Computed values

| Crystal | Space group | Theory | Density [g/cm³] | Energy above competing phases [meV/atom] | Cohesive energy [eV/atom] |
|---|---|---|---|---|---|
| CaLaFeTaO6 | Pc, No. 7 | r2SCAN | 6.80 | 36 | 6.61 |